DFT results

DFT-PBEsol predicts that a (110)-oriented film of Al₂CoMn (thickness ≈ 8 Å, In substituted for the outermost Al) has a magnetic moment of 0.63 μB/atom.

PET-OMat-S (machine-learned potential) gives a neutral missing Si atom (VSi) (site 3 of 8) in SnGe₃Si₈ in P3m1 (36-atom host supercell, chemical potentials taken from the elemental phases) a formation energy of 1.28 eV.

DFT-PBEsol predicts that Ga replacing In (GaIn) in InCuSe₂ in R3m (1 in every 7 substituted) has a lattice constant a of 4.059 Å, a lattice constant c of 19.86 Å, a mean distance from the doped site to its 4 nearest neighbours of 2.465 Å and a change in volume per atom of -1.427 %.

DFT-PBE gives Si₂CGe in R3m a lattice constant a of 3.414 Å and a lattice constant c of 18.17 Å.

Experiment gives Al3Zr (phase not stated) a work function of 3.31 eV (1400 K, approximate). DFT-PBEsol gives the D023 Al₃Zr(100) surface in I4/mmm (d_slab = 8.0 Å) a work function of 4.32 eV.

DFT-PBEsol predicts that AlCuCoTi in P4mm has a formation energy of -0.37 eV/atom.

SevenNet-l3i5 (machine-learned potential) gives CdBaNa₂Sb₂ in Pmc2₁ a formation energy of -0.64 eV/atom.

RPBE predicts that the GaCuSeTe(010) surface in Cc (d_slab = 4.2 Å) (remark: doubtful: it includes the strain energy of another functional's geometry) has a surface energy of 0.18 J/m2.

DFT (LDA) predicts that AlGaBiInSb₄ in I4̄ has a highest zone-centre vibration of the computed cell of 279.0 cm⁻¹.

DFT-PBEsol gives a neutral Sc antisite on the Y site (ScY) in YScO₃ in R3c (supercell size: 30 atoms) a mean outward shift of the defect site's first shell of neighbours of -0.097 Å and a largest shift of a host atom of 0.151 Å.

DFT (LDA) gives an isolated sheet of Bi₃SbAs₂Se₃Te₆ (remark: doubtful) an electron affinity of 4.98 eV.

SevenNet-0 (machine-learned potential) predicts that TaSiC₂ in P3m1 has a formation energy of -0.15 eV/atom.